Computed values

monoclinic HfO2, Ru at an interstitial site (Ru_i), charge +1, spin 1/2, about Ci symmetry, nucleus: O with 1 Ru at 2.06 Å and 3 Hf at 2.10 to 2.20 Å, 2.06 Å from the atom with the most spin, mean of 2 alike by HSE06 → principal ¹⁷O hyperfine value (smallest in size) -0.39 MHz, principal ¹⁷O hyperfine value (middle in size) 1.29 MHz, principal ¹⁷O hyperfine value (largest in size) -7.64 MHz, core-polarization part of the isotropic ¹⁷O hyperfine coupling 0.71 MHz
alpha-Al2O3 (space group R-3c, no. 167), La dopant on an Al site (LaAl), charge +1, spin 1/2, about C1 symmetry, nucleus: O with 4 Al at 1.84 to 1.99 Å, 2.75 Å from the atom with the most spin by HSE06 → principal ¹⁷O hyperfine value (smallest in size) 0.57 MHz, principal ¹⁷O hyperfine value (middle in size) 0.61 MHz, principal ¹⁷O hyperfine value (largest in size) -13.0 MHz, core-polarization part of the isotropic ¹⁷O hyperfine coupling 3.56 MHz
α-quartz SiO2 (space group P3221), vacancy of O next to interstitial H, charge 0, spin 1/2, about C1 symmetry, nucleus: O with 2 Si at 1.62 to 1.64 Å, 1.64 Å from the atom with the most spin by HSE06 (remark: this charge is never the stable one) → principal ¹⁷O hyperfine value (smallest in size) -37.3 MHz, principal ¹⁷O hyperfine value (middle in size) -38.6 MHz, principal ¹⁷O hyperfine value (largest in size) -74.0 MHz, core-polarization part of the isotropic ¹⁷O hyperfine coupling 8.71 MHz
wurtzite ZnO, Ga–vacancy defect pair (GaZn–VZn), charge +1, spin 1, about Cs symmetry, nucleus: O with 4 Zn at 1.95 to 1.99 Å, 3.02 Å from the atom with the most spin, mean of 2 alike by HSE06 → principal ¹⁷O hyperfine value (smallest in size) 0.84 MHz, principal ¹⁷O hyperfine value (middle in size) 0.87 MHz, principal ¹⁷O hyperfine value (largest in size) -8.51 MHz, core-polarization part of the isotropic ¹⁷O hyperfine coupling 2.59 MHz